Calculated properties

Calculations on CsTlIn2Cl4 (P2/m, monoclinic) with PBEsol yield a G_VRH of 6.54 GPa, a polycrystalline Young's modulus (Hill) of 17.78 GPa, a polycrystalline Poisson's ratio ν (Hill average) of 0.359, a polycrystalline longitudinal sound velocity of 2.607 km s⁻¹ and a S-wave velocity of the polycrystalline material of 1.221 km s⁻¹.
Calculations on RbRhS2 (R3m, rhombohedral) (on the lattice of CsRhS2) with r2SCAN yield a G_VRH of 31.31 GPa, a polycrystalline Young's modulus (Hill) of 78.15 GPa, an elastic constant C11 of 117.2 GPa, an elastic constant C12 of 35.63 GPa and an elastic constant C13 of 21.70 GPa.
With r2SCAN, we obtain for In3AlGa2P3Sb3 (P31m) (on the lattice of In3AlGa2As3Sb3) a G_VRH of 31.92 GPa, a polycrystalline Young's modulus (Hill) of 78.12 GPa, an elastic constant C11 of 94.65 GPa, an elastic constant C12 of 28.89 GPa, an elastic constant C13 of 16.71 GPa and an elastic constant C33 of 110.1 GPa.
With MACE-MPA-0 (machine-learned potential), we obtain for Mn2Co3Zn (P-3m1, trigonal) a G_VRH of 82.75 GPa, a polycrystalline Young's modulus (Hill) of 212.3 GPa, an elastic constant C11 of 305.6 GPa, an elastic constant C12 of 106.6 GPa, an elastic constant C13 of 77.57 GPa and an elastic constant C33 of 332.6 GPa.